| Crystal | Case | Method | Strongest attractive force pulling the hydrogen atom back towards the surface [eV/Å] | Hydrogen height increase Δh at peak force [Å] | Ejection angle from the surface normal as the H clears the surface [degrees] | Kinetic energy of H parallel to the surface at the moment of escape [eV] | Instantaneous kinetic energy of the substrate atoms as the H breaks clear [eV] | Maximum atomic displacement in the slab as the H atom clears the surface [Å] |
|---|---|---|---|---|---|---|---|---|
| Si(110), with one H on each top Si atom | recoil ejection of H from the surface, kick 50° from the outward normal at a random open azimuth to the H atom, which has 1 H-Si bond to the surface and is outermost, 1.25 nm² cell at 0 K, one trajectory after a recoil of 4.133 eV | r2SCAN molecular dynamics | 2.42 | 0.49 | 85 | 0.54 | 0.05 | 0.09 |